First-principles data

r2SCAN run on Remeika phase Ca3Co4Sn13 finished: ⟨V_Bader⟩(Ca) = 14.1 Å3, ⟨V_Bader⟩(Co) = 16.0 Å3, ⟨V_Bader⟩(Sn) = 25.5 Å3
r2SCAN run on Hg2PdF8 in C2/m, no. 12 finished: ⟨V_Bader⟩(Hg) = 16.9 Å3, ⟨V_Bader⟩(Pd) = 10.4 Å3, ⟨V_Bader⟩(F) = 13.5 Å3
r2SCAN run on Sc2Ni2Al in C2/c, no. 15 finished: ⟨V_Bader⟩(Sc) = 11.5 Å3, ⟨V_Bader⟩(Ni) = 21.6 Å3, ⟨V_Bader⟩(Al) = 14.0 Å3
r2SCAN+rVV10 run on C8H5NiS3Se2 in P21 finished: ⟨V_Bader⟩(Ni) = 12.7 Å3, ⟨V_Bader⟩(C) = 10.8 Å3, ⟨V_Bader⟩(H) = 6.4 Å3, ⟨V_Bader⟩(Se) = 29.0 Å3, ⟨V_Bader⟩(S) = 27.3 Å3
r2SCAN+rVV10 run on Sc2O2IBr in C2/m, no. 12 finished: ⟨V_Bader⟩(Sc) = 9.4 Å3, ⟨V_Bader⟩(O) = 12.6 Å3, ⟨V_Bader⟩(I) = 43.6 Å3, ⟨V_Bader⟩(Br) = 37.4 Å3
r2SCAN run on Sr2AgAu in Amm2, no. 38 finished: ⟨V_Bader⟩(Sr) = 22.2 Å3, ⟨V_Bader⟩(Ag) = 37.0 Å3, ⟨V_Bader⟩(Au) = 40.2 Å3
r2SCAN run on Pd4SbP in Cmc2_1, no. 36 finished: ⟨V_Bader⟩(Pd) = 16.2 Å3, ⟨V_Bader⟩(Sb) = 19.7 Å3, ⟨V_Bader⟩(P) = 13.0 Å3
r2SCAN run on delafossite YCuO2 in R-3m, no. 166 finished: ⟨V_Bader⟩(Y) = 12.7 Å3, ⟨V_Bader⟩(Cu) = 19.3 Å3, ⟨V_Bader⟩(O) = 14.6 Å3
r2SCAN run on Na3In3RhO8 in R-3m, no. 166 finished: ⟨V_Bader⟩(Na) = 8.1 Å3, ⟨V_Bader⟩(In) = 12.2 Å3, ⟨V_Bader⟩(Rh) = 11.1 Å3, ⟨V_Bader⟩(O) = 14.9 Å3
r2SCAN run on RhPdSn6 in C2/m, no. 12 finished: ⟨V_Bader⟩(Rh) = 20.4 Å3, ⟨V_Bader⟩(Pd) = 20.3 Å3, ⟨V_Bader⟩(Sn) = 25.2 Å3
r2SCAN run on Na3AlF6 in P21/c finished: ⟨V_Bader⟩(Na) = 8.0 Å3, ⟨V_Bader⟩(Al) = 3.0 Å3, ⟨V_Bader⟩(F) = 14.7 Å3
r2SCAN run on LiPbNpO5 in C2/c, no. 15 finished: ⟨V_Bader⟩(Li) = 3.3 Å3, ⟨V_Bader⟩(Pb) = 23.7 Å3, ⟨V_Bader⟩(Np) = 13.2 Å3, ⟨V_Bader⟩(O) = 16.5 Å3
r2SCAN run on LaNi4P3 in P4/mmm, no. 123 finished: ⟨V_Bader⟩(La) = 20.9 Å3, ⟨V_Bader⟩(Ni) = 11.2 Å3, ⟨V_Bader⟩(P) = 17.0 Å3
r2SCAN+rVV10 run on CsCaICl2 in P4/mmm, no. 123 finished: ⟨V_Bader⟩(Cs) = 40.9 Å3, ⟨V_Bader⟩(Ca) = 13.2 Å3, ⟨V_Bader⟩(I) = 50.6 Å3, ⟨V_Bader⟩(Cl) = 37.0 Å3
r2SCAN+U run on PbFeIn2O6 in R3, no. 146 finished: ⟨V_Bader⟩(Pb) = 17.1 Å3, ⟨V_Bader⟩(Fe) = 8.2 Å3, ⟨V_Bader⟩(In) = 12.0 Å3, ⟨V_Bader⟩(O) = 13.1 Å3
r2SCAN run on U5Mo10B24 in Pmmn, no. 59 finished: ⟨V_Bader⟩(U) = 17.1 Å3, ⟨V_Bader⟩(Mo) = 12.7 Å3, ⟨V_Bader⟩(B) = 8.2 Å3
r2SCAN+U run on BiCrTeO6 in P-31c, no. 163 finished: ⟨V_Bader⟩(Bi) = 17.8 Å3, ⟨V_Bader⟩(Cr) = 7.7 Å3, ⟨V_Bader⟩(Te) = 8.6 Å3, ⟨V_Bader⟩(O) = 13.6 Å3
r2SCAN run on Fe5CuAl6 in Cmmm finished: ⟨V_Bader⟩(Fe) = 16.5 Å3, ⟨V_Bader⟩(Cu) = 15.5 Å3, ⟨V_Bader⟩(Al) = 9.1 Å3
r2SCAN run on WPt5 in Cmmm, no. 65 finished: ⟨V_Bader⟩(W) = 12.3 Å3, ⟨V_Bader⟩(Pt) = 15.9 Å3
r2SCAN run on Ag2IrF6 in P4_2/mnm, no. 136 finished: ⟨V_Bader⟩(Ag) = 20.3 Å3, ⟨V_Bader⟩(Ir) = 12.6 Å3, ⟨V_Bader⟩(F) = 14.5 Å3
r2SCAN run on LaPdPtIn in P-6m2 finished: ⟨V_Bader⟩(La) = 21.4 Å3, ⟨V_Bader⟩(Pd) = 21.7 Å3, ⟨V_Bader⟩(Pt) = 25.1 Å3, ⟨V_Bader⟩(In) = 20.2 Å3
r2SCAN run on Ce2AmO6 in P-3m1, no. 164 finished: ⟨V_Bader⟩(Ce) = 14.9 Å3, ⟨V_Bader⟩(Am) = 15.2 Å3, ⟨V_Bader⟩(O) = 12.4 Å3
r2SCAN run on Ti4ZnAl5 in P4/m, no. 83 finished: ⟨V_Bader⟩(Ti) = 12.6 Å3, ⟨V_Bader⟩(Zn) = 17.6 Å3, ⟨V_Bader⟩(Al) = 18.0 Å3
r2SCAN run on HfZr2Fe9 in R-3m, no. 166 finished: ⟨V_Bader⟩(Hf) = 14.9 Å3, ⟨V_Bader⟩(Zr) = 14.2 Å3, ⟨V_Bader⟩(Fe) = 14.1 Å3